DFT results

crystal & space group & functional & frequency of the lowest Γ-point optical mode (negative values denote imaginary frequencies) [cm⁻¹] \\
\hline
Zr$_5$Ru & Cmmm, orthorhombic & PBEsol & 79.31 \\